First-principles data

At the r2SCAN+rVV10 level, a surface Si atom (bonded to 3 C, and to O of the adsorbate; 0.1 Å below the adsorbate-free surface's top heavy atom) beside intact adsorbed acetylacetone (enol) on clean 4H-SiC(11-20) surface (coverage 0.93 × 10¹⁴ cm⁻²) (remark: at best metastable, as a reacted form is lower) shows a shortest bond length Si-C of 1.80 Å, a longest bond length Si-C of 1.91 Å and a bond length Si-O (to the adsorbate) of 1.67 Å.